{"compound": "glassy Ga2O3", "system": "reaction Ga-O + HF → Ga-F + H-O of one molecule with one Ga-O bond, bare site, one Ga–O bond (1.79 Å, Ga–O–Ga angle 103°) chosen for a low-lying TS, with 4 O around the Ga to be attacked and 2 Ga around the leaving O", "method": "r2SCAN+rVV10", "remark": "a learned potential made the glass", "Bader charge of the attacked Ga [e]": 1.90, "Bader charge of the leaving O [e]": -1.23}